PBEsol + SOC predicts that YGaI (P-3m1) has a resistivity ρ at 300 K of 72.0 μΩ·cm. DFT-r2SCAN gives monoclinic La5Ru2 (C2/c) a resistivity ρ at 300 K of 280.0 μΩ·cm. DFT-r2SCAN gives cubic LiRhIn2 (Fm-3m) a resistivity ρ at 300 K of 8.7 μΩ·cm. DFT-r2SCAN gives trigonal Ti6O (P-31m) a resistivity ρ at 300 K of 67.0 μΩ·cm.